Calculations on hexagonal FrVCl3 (P6_3/mmc) with r2SCAN+U+rVV10 yield a maximum integrated spin magnetization within an atomic sphere of 2.44 μ_B and a stabilization energy of the best altermagnetic state over the best competing magnetic state of -0.3 meV per magnetic atom.